DFT results

Formula; Symmetry; Method; Remark; Magnetization M [μB/atom]
Co7PtAs16O48; C2/m; r²SCAN+U; the magnetic order is undecided; 0.04